Simulation summary

## Al₂Rh₂CoCrTi₂ in No. 115
r²SCAN results
Ti 3d projected DOS at the Fermi level (states/eV per Ti atom): 0.29
Cr 3d projected DOS at the Fermi level (states/eV per Cr atom): 0.45
Co 3d projected DOS at the Fermi level (states/eV per Co atom): 0.12
Rh 4d projected DOS at the Fermi level (states/eV per Rh atom): 0.081
Al 3p projected DOS at the Fermi level (states/eV per Al atom): 0.065

## Pt₂Zr₂Ca in No. 139
r²SCAN results
Ca 3d projected DOS at the Fermi level (states/eV per Ca atom): 0.37
Zr 4d projected DOS at the Fermi level (states/eV per Zr atom): 0.52
Pt 5d projected DOS at the Fermi level (states/eV per Pt atom): 0.095

## MoAg₆F₁₂ in No. 148
r²SCAN results
Ag 4d projected DOS at the Fermi level (states/eV per Ag atom): 0.55
Mo 4d projected DOS at the Fermi level (states/eV per Mo atom): 1.63
F 2p projected DOS at the Fermi level (states/eV per F atom): 0.17

## Co₂YLaSi₄ in No. 38
r²SCAN results
La 5d projected DOS at the Fermi level (states/eV per La atom): 0.47
La 4f projected DOS at the Fermi level (states/eV per La atom): 0.072
Y 4d projected DOS at the Fermi level (states/eV per Y atom): 0.46
Co 3d projected DOS at the Fermi level (states/eV per Co atom): 0.70
Si 3p projected DOS at the Fermi level (states/eV per Si atom): 0.22